Calculated properties

hexagonal La₂O₃ in #164, Hᵢ–Hᵢ center, charge -1, spin 1/2, about C2 symmetry, nucleus: La with 7 O at 2.35 to 2.87 Å and 1 H at 2.66 Å, 4.78 Å from the atom with the most spin, mean of 2 alike by PBEsol on HSE06 geometries (remark: this charge is never the stable one; the isotropic part lacks core polarization) → A_iso(¹³⁹La) 25.1 MHz, anisotropic ¹³⁹La hyperfine coupling constant b (A∥ = a + 2b) 4.23 MHz